Calculated properties

formula; system; functional; remark; result
bare CoSi2(111), ending in a Si-Co-Si trilayer; "C atom (in C2H8NSi; bonded to 3 H and N; one of 2 alike) of reacted SiH3(NMe2) (split into C2H8NSi (on Co and Si) and H (on Co and Si)), coverage 0.91 per nm²"; RPBE ΔSCF on r2SCAN+rVV10 geometries; "its lab check passed, but had no case like this; other products may be lower"; BE(C 1s) relative to the Fermi edge with single-line experimental calibration 285.64 eV
isolated slab of 8 cation layers cleaved from bulk Fm-3m fluorite CeO2 parallel to (110); 4 H2O adsorbed on each surface per 42 Å² cell; LDA on r2SCAN+rVV10 geometries; the same calculation in r2SCAN+rVV10 missed its lab check; "specific surface energy (mean of both faces, relative to the crystal and free H2O at 0 K) -0.56 J/m²; energy of adsorption on the initially bare film, per H2O (negative when energetically favoured) -1.235 eV"